Computed values

As4SiS8 (F-43m) | PBEsol | average volume per atom 21.5 A^3/atom
orthorhombic Al1 B2 N3 (Imm2, orthorhombic) | LDA | computed min. direct gap 3.180 eV
Cs4H2ClBr (P2/m), at 6 GPa | r²SCAN (remark: without LO-TO splitting) | highest optical phonon frequency at Γ 852 cm^-1
orthorhombic Ca2 Co2 Mg1 (Immm, orthorhombic), on the lattice of Ca2MgRh2 | PBEsol | mean NN distance 2.620 Å | mean bond length between the Co site and its 3 nearest neighbours 2.573 Å
cubic In1 Ir4 Y1 (F4̄3m, cubic) | HSE06 (remark: without LO-TO splitting) | highest optical phonon frequency at Γ 241 cm^-1
Mg2Co3Ga (R-3m), -1% biaxial strain in the (0001) plane | r²SCAN | lattice parameter along the a axis 4.848 Å | c 12.11 Å | calculated density 5.965 g/cm^3 | mean NN distance 2.563 Å | smallest first-neighbour distance of gallium 2.456 Å | longest center-to-vertex distance in the Ga coordination polyhedron 2.456 Å
rhombohedral Ag1 Ba1 In1 Pd1 (R3m, rhombohedral) | PBEsol | average volume per atom 26.3 A^3/atom
monoclinic ordered Al₀.₂₅In₀.₇₅S₂ (Cm, monoclinic) | LDA | computed min. direct gap 0.748 eV
monoclinic N1 O1 Y2 (C2/m, monoclinic) | HSE06 | computed energy band gap 0.00 eV
cubic Ba1 Ga1 Pt4 (F4̄3m, cubic) | PBEsol (remark: without LO-TO splitting) | highest optical phonon frequency at Γ 214 cm^-1
hexagonal As1 C2 Hf4 Si1 (P6̄m2, hexagonal), on the lattice of Ti4SiC2As | r²SCAN+SOC | DOS near E_F (about ±0.2 eV) 0.288 states/eV per atom
Ga2AlN2P (Imm2) | rMGGAC (remark: doubtful: the run may have ended in a false, metastable or unconverged electronic or spin state) | computed min. direct gap 0.892 eV